{"formula": "monoclinic HfO2", "sg": "P21/c", "case": "Ca(Hf)–N(O), charge +1, spin 1, on the O site with 3 Hf at a mean 2.08 Å, about C1 symmetry, nucleus: Hf with 7 O at 2.06 to 2.30 Å and 1 N at 2.93 Å, 2.93 Å from the atom with the most spin", "xc": "PBEsol on HSE06 geometries", "N↑ − N↓ in the atom's Voronoi cell [electrons]": 0.009}
{"formula": "3C-SiC", "sg": "F-43m", "case": "Pt(Si) defect, 3C polytype, charge 0, spin 1, about Cs symmetry, nucleus: Pt with 4 C at 2.04 to 2.05 Å, part of the defect and with the most spin", "xc": "hybrid DFT (HSE06)", "remark": "the ground state is unsure", "N↑ − N↓ in the atom's Voronoi cell [electrons]": 0.597, "s contribution to the site's PAW-sphere spin magnetisation [electrons]": -0.003, "local p-channel spin population (PAW-sphere projection) [electrons]": 0.057, "d-orbital spin population in the atom's PAW sphere [electrons]": 0.362}